First-principles data

crystal & space group & case & method & remark & ε(+/0) − E_v [eV] & donor ionization energy (+/0) [eV] & experiment \\
\hline
zinc-blende CdS & F-43m & Cl on S's site & HSE06 + a hydrogenic model with r2SCAN's band mass & this method missed its lab check & 2.08 & 0.03 & CdS (P63mc): defect level below the conduction band 32.7 meV (for Cl, donor, S site) \\